Calculated properties

- Si2CGe (space group P3m1), (11-20) surface, 5.1 Å film: GGA-PBE work function φ 4.93 eV
- GaPt2Sb (100) (space group Pmn21), 3.8 Å thick layer: GGA-PBEsol work function φ 4.41 eV
- W2MoSi6 (space group C222), (001) surface, 19.8 Å film: r²SCAN work function φ 4.16 eV
- RuMoP (10-10) (space group P-62m), 10.5 Å thick layer: GGA-PBE work function φ 4.09 eV
- TaNbAsP (space group Imm2), (100) surface, 8.3 Å film: DFT-LDA work function φ 4.88 eV
- NbMoSe4 (space group Pmmn), sheet, 2 layers: PBE+D3(BJ) work function φ 5.51 eV
- Pt2Mo (001) (space group Immm), 4.1 Å thick layer: GGA-PBEsol work function φ 5.72 eV
- ordered Hf0.5Ti0.5Si (110) (space group P21/m), 9.0 Å thick layer: r²SCAN work function φ 3.34 eV
- TiHfGe2Si2 (100) (space group C2), 6.5 Å thick layer: GGA-PBEsol work function φ 4.21 eV
- HfWO4 (100) (space group Pmmm), 7.6 Å thick layer: GGA-PBEsol work function φ 3.53 eV
- CuO (space group P42/mmc), (101) surface, 7.7 Å film: PBE+D3 work function φ 5.39 eV; vs experiment: CuO (C2/c): work function = 5.34 eV (photoemission)
- Heusler TiRu2Al (space group Fm-3m), (110) surface, 4.3 Å film: r²SCAN work function φ 4.64 eV
- O3-CoNaO2 (11-20), 4.3 Å thick layer: GGA-PBEsol work function φ 3.46 eV
- ordered NiGe0.5Si0.5 (010) (space group Pmc21), 16.9 Å thick layer: GGA-PBEsol work function φ 4.47 eV
- FeB-type TiSi (001) (space group Pnma), 10.0 Å thick layer: AM05 work function φ 3.78 eV
- MoWTa (100) (space group Fmm2), 4.8 Å thick layer: GGA-PBE work function φ 3.96 eV